Q: What does HISS give for the IrNi3 (110) surface in #123 (d_slab = 7.3 Å) (remark: doubtful: it includes the strain energy of another functional's geometry)?
A: The surface formation energy is 1.13 J/m2.

Task: estimate the GAM result for the CoGa3La3Sn2 (10-10) surface in #189 (d_slab = 19.2 Å) (remark: doubtful: it includes the strain energy of another functional's geometry).
Answer: surface formation energy 0.63 J/m2

Task: estimate the PET-OMat-S (machine-learned potential) result for the AsCaHZn (11-20) surface in #166 (d_slab = 6.1 Å).
Answer: surface formation energy 0.61 J/m2

Task: estimate the r2SCAN result for the AuS2ScSeSn (010) surface in #63 (d_slab = 7.0 Å).
Answer: surface formation energy 0.24 J/m2

Q: What does HSE06 give for the (11-20) surface of VTi3C3N in R3m (6.0 Å film) (remark: doubtful: it includes the strain energy of another functional's geometry)?
A: The surface formation energy is 3.53 J/m2.

Q: What does PET-OMat-S (machine-learned potential) give for the GaLaNi2 (10-10) surface in #194 (d_slab = 14.4 Å)?
A: The surface formation energy is 1.50 J/m2.

Task: estimate the LDA result for the (110) surface of SrAsH in P21/m (15.8 Å film) (remark: doubtful: it includes the strain energy of another functional's geometry).
Answer: surface formation energy 0.44 J/m2

Q: What does PET-OMat-S (machine-learned potential) give for the Al4Np (100) surface in #74 (d_slab = 8.8 Å) (remark: not the ground state)?
A: The surface formation energy is 1.14 J/m2.

Q: What does PBEsol give for the Br6Cs2IrLi (11-20) surface in #164 (d_slab = 14.9 Å)?
A: The surface formation energy is 0.15 J/m2.

Task: estimate the MACE-MPA-0 (machine-learned potential) result for the (110) surface of Sr2Ca2In2N in I41/amd (9.1 Å film).
Answer: surface formation energy 0.66 J/m2

Task: estimate the SevenNet-0 (machine-learned potential) result for the (10-10) surface of YO in R-3m (10.3 Å film).
Answer: surface formation energy 0.36 J/m2

Task: estimate the r2SCAN+D3(BJ) result for the Mg3Se4Sn (100) surface in #121 (d_slab = 12.3 Å).
Answer: surface formation energy 0.86 J/m2

Task: estimate the r2SCAN+D3(BJ) result for the (101) surface of Mg5Y in P4/mmm (10.0 Å film).
Answer: surface formation energy 1.08 J/m2

Q: What does r2SCAN give for the (100) surface of NbWMo3 in I4mm (7.9 Å film)?
A: The surface formation energy is 3.61 J/m2.

Task: estimate the vdW-DF-cx result for the AuInNiSn (010) surface in #12 (d_slab = 4.1 Å) (remark: doubtful: it includes the strain energy of another functional's geometry).
Answer: surface formation energy 1.17 J/m2

Q: What does PET-OMAD-S (machine-learned potential) give for the (010) surface of Sc3AsTe2 in C2/c (12.0 Å film)?
A: The surface formation energy is 1.21 J/m2.